{"compound": "D022 titanium trialuminide", "system": "(101)-oriented surface", "method": "r2SCAN", "workfunction [eV]": 4.38}
{"compound": "La3Pd2Cu3", "space_group": "Cmcm", "system": "(021) surface", "method": "r2SCAN", "workfunction [eV]": 2.92}